We ran TPSS on MgHf<sub>2</sub>O<sub>5</sub> (space group Cmcm) and found that its calculated bandgap is 5.01 eV.